Simulation summary

| formula | space group | case | functional | remark | result |
|---|---|---|---|---|---|
| monoclinic InAl2NAs2 | Cm, #8 | fixed InAl2NSb2 cell | DFT-PBEsol | - | density of states N(E) averaged over approximately EF ± 0.2 eV 0.318 states/eV per atom |
| hexagonal CaCuGe | P-6m2, #187 | - | HISS | doubtful | density of states N(E) averaged over approximately EF ± 0.2 eV 0.260 states/eV per atom; average vF 8.258 10⁵ m/s |
| CaAg3Ga | I4mm | - | DFT-PBEsol | - | density of states N(E) averaged over approximately EF ± 0.2 eV 0.427 states/eV per atom |
| tetragonal MgY2Ag | P4mm, #99 | - | DFT-HSE06 | - | density of states N(E) averaged over approximately EF ± 0.2 eV 1.093 states/eV per atom; average vF 3.054 10⁵ m/s |